Computed values

crystal  space group  system  method  remark  result
Mg3Y2Au4 (10-10)  P-3m1, no. 164  thickness t = 8.2 Å  PET-OMat-S (machine-learned potential)  -  surface energy 1.0 J m⁻²
CuC3NH4I  P-1  sheet, 1 layer  HISS  -  computed energy gap 2.3 eV
TaNbN  P-3m1, no. 164  neutral H_{i}, 24 atoms per supercell  DFT-PBEsol  -  N(E) within ~0.4 eV of E_F 0.402 states/eV per atom
SbSe2  C2/m, no. 12  -  rMGGAC  -  computed lowest direct band-gap energy E_dir 1.511 eV
SrNi2Ge (11-20)  R-3m, no. 166  thickness t = 6.1 Å  DFT-HSE06  -  WF 3.2 eV
Mg5Ga4Al4 (100)  I4/m, no. 87  thickness t = 7.7 Å  DFT-r2SCAN  -  surface energy 0.9 J m⁻²
Au14ZnIn  P4/mmm, no. 123  -  optB86b-vdW  -  N(E) within ~0.4 eV of E_F 0.324 states/eV per atom
Co3Ga2Ge2 (100)  Immm, no. 71  thickness t = 9.7 Å  DFT-HSE06  -  N(E) within ~0.2 eV of E_F 0.433 states/eV per atom
Ni4AgS8 (001)  F-43m, no. 216  thickness t = 9.6 Å  MS-B86bl  -  N(E) within ~0.2 eV of E_F 0.442 states/eV per atom
Ti5MoRu4  P4/mmm  (110) surface, 8.6 Å film  DFT-HSE06  -  computed energy gap 0.0 eV
Li3LaAs2 (10-10)  P-3m1, no. 164  thickness t = 18.7 Å  HSE12s  -  conduction band minimum below the vacuum level 3.6 eV
Hf5Zn  P4/mmm, no. 123  -  DFT-HSE06  doubtful: it includes the strain energy of another functional's geometry  formation energy 0.0 eV atom⁻¹